DFT results

Crystal; Space group; Case; Functional; Remark; Result
AlCaMgSn2; I-4m2, no. 119; -; optPBE-vdW; -; density of states within about 0.2 eV of the Fermi level 0.338 states/eV per atom
Cu5Ni5PtW; Cm, no. 8; at 5 GPa; EAM (force field); doubtful: it relaxed to a cell whose proportions differ from the given one's by over 8%; volume 11 Å³ per atom